Computed values

crystal & space group & method & result & expt. \\
\hline
crednerite CuMnO2 & - & r2SCAN+U+rVV10 & ρ_calc 5.46 g/cm³ & density = 5380 kg/m³ (crednerite) \\
AgAu6Zn2Al & P21 & r2SCAN+rVV10 & bulk modulus B 124 GPa & - \\